Calculated properties

r2SCAN+rVV10 gives chalcopyrite AgFeSe2 an electron effective mass of 1.59 m_e.
r²SCAN predicts that Rb2NiH4 (I4/mmm) has a theoretical band gap of 1.51 eV.
HSE gives NaPa3O8 (Cmmm) a theoretical band gap of 4.52 eV.
r²SCAN predicts that La3InS6 (Pnn2) has a density of 4.93 g/cm³ and a cohesive energy of 5.29 eV/atom. As measured, La3InS6 (La3InS6 type, P21212) has a density of 5.1 g/cm³ (single crystal, X-ray density).
r2SCAN+rVV10 with independent particles and r2SCAN+rVV10's gap, at long wavelengths predicts that TaNbTe2I2 (Cm) (gap: own, wavelength: 1385, thickness: 500) has a long-wave refractive index by independent particles of 3.85 and a long-wave birefringence by independent particles of 0.214.
r²SCAN predicts that PbBiO2I (I4mm) (remark: without LO-TO splitting) has a highest zone-center phonon of 409 cm-1.
anisotropic Eliashberg theory in PBEsol gives LaRhSi3 (I4mm) a superconducting temperature by anisotropic Eliashberg theory of 1.0 K. Experimentally, it has a superconducting temperature of 2.7 K (tI10 (BaNiSn3 type)).
GGA-PBEsol gives SrAs (P-62m) (wavelength: 633, thickness: 10) a share of sunlight that a flat surface absorbs of 66 %, a transmittance of daylight through a film 10 nm thick of 35 %, a width of the hyperbolic range of photon energy of 0.00 eV and a contrast of the reflectance between polarisations at 633 nm of 25 points.
r²SCAN predicts that LiCaHg (Pnma) has a magnetic moment of 0.00 μB/atom.
r²SCAN gives ZnBe(SeCN)4 (P21) a volume of 23.2 Å³/atom.
r2SCAN+rVV10 gives NaZnBi (P4/nmm) a width of the hyperbolic range of photon energy of 0.09 eV, a chroma C* of 8, a lightness L* of 76, a redness a* of -6, a yellowness b* of 5 and a least plasma energy over polarisations of 0.57 eV.
r²SCAN predicts that Li5AuN2 (P6/mmm) has a formation energy of -0.41 eV/atom.
r²SCAN gives TbFe2C2 (I4/mmm) a volume of 11.2 Å³/atom.
HSE predicts that Hg3PoF6 (P1) has a theoretical band gap of 2.91 eV.
r2SCAN+rVV10 gives anti-Ruddlesden-Popper Sr4Sb2O a lowest optical vibration at Γ of 10 cm⁻¹, a highest vibration at Γ, with the longitudinal shift of 348 cm⁻¹ and a mean frequency of the polar vibrations of 10 cm⁻¹.
r²SCAN gives NaAgWSe4 (I222) an electron effective mass of 0.92 m_e.
r2SCAN+rVV10 predicts that Zr2BTe (P63/mmc) has a volume of 19.3 Å³/atom.
HSE gives ScCuAsI (P-3m1) a theoretical least direct gap of 1.98 eV.
GGA-PBEsol predicts that Ba2Cu2I (P-6m2) has a resistivity at 300 K of 56.1 μΩ cm.
r2SCAN+rVV10 gives sodium stannite (Pbca) a formation energy of -1.61 eV/atom.
r²SCAN predicts that alpha-AlF3 (R-3c) has an electronic permittivity of 1.93, a lowest optical vibration of 120 cm⁻¹, a highest vibration at Γ, with the longitudinal shift of 805 cm⁻¹ and a polar coupling factor 1/ε∞ − 1/ε0 of 0.308.
GGA-PBEsol gives SrLa3Te2 (I4mm) a logarithmic mean energy of the phonons that couple of 8.7 meV, a London penetration depth without defects of 115 nm, a coherence length without defects of 182 nm, a spread of the superconducting gap over the Fermi surface of 70 % and a product of λ and the phonons' mean square energy of 56 meV².
an independent-particle absorption spectrum (r2SCAN, shifted to HSE06's gap) gives Rb2K2BeAs2 (R-3m) (remark: by direct transitions alone, 0.90 eV above the indirect gap) a photon energy at which absorption reaches 1 per μm of 2.27 eV.
optB88-vdW predicts that NaSnSb (P63mc) has a magnetic moment of 0.00 μB/atom.
a learned potential, Reuss's bound at 300 K, on a structure that the potential relaxed and DFT didn't gives CaCu2S2 (P-3m1) a Reuss bulk modulus at 300 K by a learned potential of 74.8 GPa.
GGA-PBEsol gives Zr5MoSb2 (I4/mcm) a spin polarisation of the current, negative for the minority spin of 0.0 % and a ratio of the highest to the middle plasma frequency of 1.6.
r2SCAN with independent particles and HSE06's gap, at 589 nm predicts that MgInF3 (Pm-3m) has a birefringence at 589 nm, if that lies below the direct gap of 0.000 and a refractive index at 589 nm, if that lies below the direct gap of 1.95.
r2SCAN with the coupling to phonons predicts that Sc6TlPbC2 (Fm-3m) has a Sommerfeld coefficient γ in r2SCAN of 11.12 mJ/(mol K²).
GGA-PBEsol predicts that Li6BaZn2 (P4/mmm) has a lowest optical vibration at Γ of 59 cm⁻¹, a highest vibration at Γ, without the longitudinal shift of 343 cm⁻¹ and a frequency of Ba in step with its own copies of 60 cm⁻¹.
an independent-particle absorption spectrum (r2SCAN+D3, shifted to HSE06's gap) predicts that Si3H (P-3m1) has an electronic permittivity by independent particles of 8.35, an absorption coefficient at 1310 nm of 0.00 per μm, a spread of the onset of absorption between polarisations of 0.05 eV and a theoretical height of the onset of absorption above the band gap of 1.73 eV.
r2SCAN, from the optical spectrum gives MgPd4Al3 (Im-3m) a plasma energy of the free electrons of 7.69 eV.
r2SCAN+D4 gives LuOAt (C2/m) a magnetic moment of 0.00 μB/atom.